r2SCAN predicts that Eu2PdH4 (Pnma, no. 62) has a calculated band gap of 0.47 eV. HSE06 gives ScMgPdAl (F-43m, no. 216) a calculated band gap of 0.00 eV. HSE06 predicts that olivine MnPO4 has a calculated band gap of 2.97 eV. r2SCAN+rVV10 predicts that C16H12Cl3FeN2O2 (P-1, no. 2) has a calculated band gap of 1.30 eV. r2SCAN predicts that Ir2SnSb (Pmc21, no. 26) has a calculated band gap of 0.00 eV. HSE06 gives C10H8Br4Cu2S8 (P21/c, no. 14) a calculated band gap of 0.29 eV. r2SCAN gives Ce3Ag4Sn4 (Immm, no. 71) a calculated band gap of 0.00 eV. HSE06 predicts that Mg2Ag7Sn2Bi (Cmmm, no. 65) has a calculated band gap of 0.00 eV.